Calculated properties

a-SiO$_{2}$ surface with OH coverage of 4.1 nm⁻², etch step (*O)2SiF2 + HCOOH(g) → (*O)SiF2(OCHO) + *OH (HCOOH breaking the Si-O back bond; once the site has reacted with 1 HF), Si site with initial bond lengths Si-F 1.57, 1.58 Å and Si-O 1.60, 1.61 Å, breaking the 1.61 Å bond, 1.45 nm² cell by r2SCAN+rVV10 (remark: one patch of a glass that a learned potential made; one site of one small amorphous model; the surface is metastable, as it has a lower form) -> Si-O distance at the transition state (a bond that the reaction forms) 1.67 Å, O-H distance at the transition state (a bond that the reaction forms) 1.00 Å, oxygen–hydrogen separation in the transition state for the bond that breaks 1.62 Å, silicon–oxygen separation in the transition state for the bond that breaks 2.24 Å
bare monoclinic-phase HfO$_{2}$ ($\bar{1}$11) substrate, O atom (bonded to C, and to Hf of the surface) of intact adsorbed hexafluoroacetylacetone (enol), adsorbate coverage of 0.76 per nm² by HSE06 ΔSCF on r2SCAN+rVV10 geometries (remark: not checked against measurements; at best metastable, as a reacted form is lower) -> core-level O 1s binding-energy shift (relative to O bonded to C in gaseous Hhfac) -2.13 eV
amorphous In-Ga-Zn oxide (In:Ga:Zn = 1:3:2), O atom (bonded to 3 Ga; 3.63 Å from the defect) at interstitial H (charge -1; as a hydroxyl; nearest metals Zn at 2.4 Å, In at 2.7 Å, In at 2.8 Å, Ga at 2.8 Å and Ga at 3.0 Å) by HSE06 on r2SCAN geometries (remark: such values missed their lab check; a learned potential made the glass; it may ionize in a larger cell; metals trap two of the electrons, and in HSE06 such forms are almost never as stable as charge +1) -> ¹⁷O C_Q 4.14 MHz
surface decomposition of SiHCl* to SiH* + Cl* on the Si termination of CoSi$_{2}$(111) by rev-vdW-DF2 (remark: this method missed its lab check; the barrier may be too low, as DFT didn't follow the whole path) -> barrier height from the adsorbed reactant to the transition state 0.79 eV
vacant O site with NH introduced, near the interface of amorphous SiO$_{2}$ on amorphous InGaZnO$_{4}$, 0.8 Å from interface 1 on the amorphous InGaZnO$_{4}$ side by r²SCAN (remark: one site in one model; a metastable level in HSE06; the same calculation in HSE06 missed its lab check) -> E$_{t}$ − E$_{v}$ (+1/0), a-InGaZnO$_{4}$ 0.12 eV
ZnMe2 adsorbed on bare Co(0001), coverage 1.19 per nm², intact by r2SCAN+rVV10 (remark: at best metastable, as a reacted form is lower in r2SCAN+rVV10) -> E$_{def}$,surf 0.48 eV, adsorbate distortion energy 1.40 eV, interaction energy of the deformed adsorbate and surface -2.95 eV, nonlocal vdW term of the adsorption energy -0.38 eV
gas-phase I-loss channel [ZnFI]⁺ → [ZnF]⁺ + I by ωB97M-V//ωB97X-D3(BJ) (remark: not checked against measurements) -> energy change on dissociation at 0 K 2.48 eV
3C-SiC, cobalt substituting for carbon, q = +1, Co relaxed into a vacancy–Co_i-like complex, phonon–electron scattering omitted, n$_{def}$ = 1 × 10^20 cm^-3 by HSE06 (partly with r2SCAN force constants) + T-matrix and Boltzmann transport (remark: the same calculation in r2SCAN missed its lab check on dopants that give free carriers; the defect's scattering is probably a little low; may not be converged in the phonon mesh; from a small supercell, whose images affect the defect strongly; rough, as a distortion around the defect is nearly unstable) -> lattice thermal conductivity at room temperature with a boundary scattering length of 20 nm 27.4 W/m·K, lattice thermal conductivity at room temperature with a boundary scattering length of 100 nm 53.6 W/m·K, lattice thermal conductivity at room temperature with a boundary scattering length of 1000 nm 81.3 W/m·K
silicon on Al sites in the Al$_{3}$Sc(111) / Ti-terminated TiN(111) coincidence interface, 1 solute per 0.87 nm², 1:4 surface unit cell match, twist angle 0°, TiN strain -3.4% and -3.4% by r²SCAN (remark: not checked against measurements; an idealized interface, with no sites tried inside the TiN) -> min E$_{seg}$ vs. substitutional solute in bulk Al$_{3}$Sc (E$_{seg}$ < 0: segregation favored) -0.37 eV
bare W(110), reaction HfCp(NMe2)3 → C11H22HfN3* + H* (by C-H scission; HfCp(NMe2)3 = (cyclopentadienyl)tris(dimethylamido)hafnium) at a full inhibitor layer of ethanol (bound by EtOH → C2H5O* + ½ H2; 6.7 per nm²), less one molecule per cell,, 1.48 nm² cell, gas at 10 Pa by transition-state theory on optB88-vdW//r2SCAN+rVV10 (remark: not checked against measurements; the inhibitors move aside, over an unknown barrier; the reference layer relaxed to a lower form; with estimated vibrations) -> log10 of the reactive uptake coefficient at 250 °C -24.7
Ti(HF)NF$_{3}$* formation from Ti(NH)F$_{4}$* on N/Ti-terminated TiN(100) by rev-vdW-DF2 (remark: this method puts whole depositions too far uphill) -> reaction energy E$_{rxn}$, non-interacting separate adsorbates 1.60 eV
an isolated pair of neutral Zr and Au atoms, lowest electronic state found, the interaction energy over the bare nuclei's repulsion by scalar-relativistic r2SCAN (remark: not checked against measurements; r2SCAN's free Zr atom has a configuration that isn't the lowest in CCSD(T)) -> ratio of the interatomic potential to the unscreened nuclear Coulomb repulsion at 1.1 Å 0.00381, ratio of the interatomic potential to the unscreened nuclear Coulomb repulsion at 1.2 Å 0.00262, ratio of the interatomic potential to the unscreened nuclear Coulomb repulsion at 1.3 Å 0.00180, ratio of the interatomic potential to the unscreened nuclear Coulomb repulsion at 1.4 Å 0.00123, ratio of the interatomic potential to the unscreened nuclear Coulomb repulsion at 1.5 Å 0.000825, ratio of the interatomic potential to the unscreened nuclear Coulomb repulsion at 1.6 Å 0.000537